DFT results

With r2SCAN+rVV10, we obtain for the reaction Hf(NMe2)4 → Hf(NMe2)3* + NMe2* (Hf(NMe2)4 = tetrakis(dimethylamido)hafnium) at a full inhibitor layer of methanesulfonic acid (bound by MeSO3H → CH3SO3* + ½ H2; 5.4 per nm²) on clean Cu(111) (1.48 nm² surface unit cell) (remark: the inhibitors move aside, over an unknown barrier; the reference layer relaxed to a lower form) a q_Bader of the reacting Cu atom at the transition state of 0.03 e, a q_Bader of the reacting Hf atom at the transition state of 2.57 e and a q_Bader of the reacting N atom at the transition state of -0.84 e.

With r2SCAN+rVV10, we obtain for the reaction Ru(EtCp)2 → C14H17Ru* + H* (by C-H scission, and then H2O leaves to the gas, taking the surface's OH with it; Ru(EtCp)2 = bis(ethylcyclopentadienyl)ruthenium) on Cu₂O(100) surface bearing 5.6 bridging OH groups per nm², representing the native oxide of copper (1.43 nm² surface unit cell) a q_Bader of the reacting Cu atom at the transition state of 0.53 e, a q_Bader of the reacting O atom at the transition state of -1.19 e, a q_Bader of the reacting C atom at the transition state of -0.45 e and a q_Bader of the reacting H atom at the transition state of 0.43 e.